| Compound | Space group | Case | Method | Remark | Result |
|---|---|---|---|---|---|
| ZrSiO4 | I41/amd | N on O's site next to N on O's site, charge -1, spin 1/2, about C1 symmetry, nucleus: Zr with 2 N at 2.04 to 2.26 Å and 6 O at 2.17 to 2.38 Å, 2.26 Å from the atom with the most spin | HSE06 | this charge is never the stable one | quadrupole coupling eQVzz/h of ⁹¹Zr -43.2 MHz; field-gradient asymmetry η 0.87; net spin on the atom (in its Voronoi cell) -0.023 electrons; net s spin on the atom (in its PAW sphere) -0.003 electrons; net p spin on the atom (in its PAW sphere) -0.001 electrons; net d spin on the atom (in its PAW sphere) -0.018 electrons |
| reactant complex of the gas-phase protolysis Pt(CH3)(NH2)2Cp + NH3 → Pt(NH2)3Cp + CH4 | - | multiplicity = 1 | PBE0-D3(BJ)//ωB97X-D3(BJ) | not checked against measurements | enthalpy at 298 K relative to the separated reactants -44.8 kJ/mol |
| theta-phase CuAl2, (112)[1-10] symmetric tilt GB, Sn on Al site | - | 1 solute atom per 0.83 nm² | PBEsol | not checked against measurements; the fracture surfaces are metastable | Rice-Wang change in the work of separation per solute atom (negative if embrittling) (solute left where the cleavage finds it) -0.54 eV |
| wolfram | Im-3m, No. 229 | freestanding (110) thin film (t = 1.12 nm), 5 layers of atoms, upper face decorated with ordered fluorine adatoms (7 nm⁻²), J ∥ [001], T = 300 K | PBEsol + non-self-consistent spin-orbit coupling on rescaled r²SCAN geometries | not checked against measurements | ballistic conductance per width (Fermi level shifted by -0.2 eV) 12.8 G₀/nm; ballistic conductance per width (Fermi level shifted by -0.1 eV) 12.7 G₀/nm; ballistic conductance per width (Fermi level shifted by +0.1 eV) 13.8 G₀/nm; ballistic conductance per width (Fermi level shifted by +0.2 eV) 15.0 G₀/nm |
| amorphous In-Zn oxide (In:Zn = 1:2) | - | O atom (neighbours Zn at 1.86 Å (which has 3 O), Zn at 1.90 Å (4 O), Zn at 1.94 Å (4 O); 3.28 Å from the defect) at an O vacancy (charge 0; the missing O was bonded to 1 In and 3 Zn; nearest metals In at 1.3 Å, Zn at 1.7 Å, Zn at 2.4 Å, Zn at 2.6 Å and Zn at 3.5 Å), 1 eV broadening, energy scale calibrated to ZnO's measured peak | r²SCAN with half a core hole | such values missed their lab check; a learned potential made the glass | onset of the O K-edge absorption (where the cross-section reaches 0.25 Mb) 530.80 eV; centroid of the O K-edge absorption (over 528 to 548 eV) 538.57 eV; peak energy of the O K-edge absorption (1st of 2 peaks) 531.5 eV; peak energy of the O K-edge absorption (2nd of 2 peaks) 536.6 eV |
| bare Pd(111) | - | surface Pd atom (bonded to H and 9 Pd; level with the adsorbate-free surface's top heavy atom; one of 6 alike) beside reacted GeH4 (split into GeH (on Pd) and 3 × H (on Pd)), coverage 0.95 per nm² | r²SCAN ΔSCF on r²SCAN+rVV10 geometries | its lab check passed, but had no case like this; other products may be lower | core-level Pd 3d5/2 binding energy (from the Fermi level, calibrated to one measured line) 335.11 eV; core-level Pd 3d5/2 binding-energy shift (relative to the substrate's own line) 0.03 eV; initial-state part of the Pd 3d5/2 shift (relative to the substrate's own line) -0.25 eV; final-state (screening) part of the Pd 3d5/2 shift (relative to the substrate's own line) 0.28 eV |
| InAl3P4 | P-43m | Ni on In's site, an ordered alloy | r²SCAN | this charge state isn't settled | distance from the Ni atom to its nearest neighbour, P (charge +1) 2.25 Å; displacement of the Ni atom from the lattice site (charge +1) 0.02 Å |
| SiO2(0001) (α-quartz, 9.7 geminal silanols/nm²) | - | In atom (bonded to 3 Cl, and to O of the surface) of intact adsorbed InCl3, coverage 0.70 × 10¹⁴ cm⁻² | PBEsol ΔSCF on r²SCAN+rVV10 geometries | its lab check passed, but had no case like this; its calibration, in a metal, may not carry over | core-level In 3d5/2 binding energy (from the vacuum level of the adsorbate-free surface, calibrated to one measured line) 451.51 eV |